GGA-PBE predicts that CaGd$_2$ in No. 227 has a maximum magnetic moment on an individual atom of 7.22 μB, a magnetic polarization J of 0.00 T, an abs((N_↑ − N_↓)/(N_↑ + N_↓)) at E$_F$ of 0.0 % and an E(lowest non-FM order) − E(FM) of -42 meV per magnetic atom. r²SCAN gives NaInF4 in P3 a shear modulus of 42.4 GPa and an E of 111 GPa. r²SCAN gives Zn$_4$Ni$_3$Co$_2$Se$_9$ in No. 5 a formation energy of -0.5 eV per atom. r2SCAN+U predicts that CrAsO$_4$ in No. 109 has a ρ$_{calc}$ of 5.51 g/cc. HSE gives BaB$_2$O$_2$F$_4$ in No. 5 a formation energy of -3.2 eV per atom. r2SCANh gives SrCaFe$_2$O$_4$ in No. 121 a r²SCANh bandgap E$_g$ of 1.99 eV and a difference between the direct and fundamental band gaps (r2SCANh) of 0.10 eV. r²SCAN predicts that Cr7Se9Cl3 in P1 has a formation energy of -1.0 eV per atom. r2SCAN+rVV10 gives CsKCd2F6 in Pmc21 a formation energy of -2.7 eV per atom. GGA-PBE gives CuFeF6 in R-3 a formation energy of -1.8 eV per atom. r2SCAN+U predicts that Ni19O21 in C2/m has a ρ$_{calc}$ of 6.40 g/cc, an E$_{hull}$ (compound itself excluded from the hull) of 64 meV/atom and a N(E$_F$) of 0.16 per eV per atom. HSEsol predicts that CdZnSiTe4 in I-4 has a calculated band-gap energy of 2.2 eV. r2SCAN+rVV10 gives Ba$_4$CdZnP$_4$ in No. 23 a net spin moment of 0.0 μ_B/atom.